Simulation summary

Task: estimate the HSE06 ΔSCF on r2SCAN+rVV10 geometries result for a Zr atom (in C9H17N2O3Zr; bonded to 2 N and 5 C, and to 2 O of the surface) of the adsorbed product of the step O-Zr(C5H5)(NMe2)2* + O3 → O-Zr(C5H5)(NMe2)(NMeCH2-OOOH)* (earlier: ZrCp(NMe2)3 binds at O-H and loses NMe2 as HNMe2) on hydroxylated m-ZrO₂(1̄11) at a bridging OH coverage of 4.5 nm⁻² (adsorbed at a surface density of 0.75 × 10¹⁴ per cm²) (remark: not checked against measurements; the product may have lower forms; less sure for a transition metal in a compound).
Answer: ΔBE Zr 3d5/2 vs. isolated ZrCp(NMe2)3 molecule (Zr bonded to 3 N and 5 C) 0.29 eV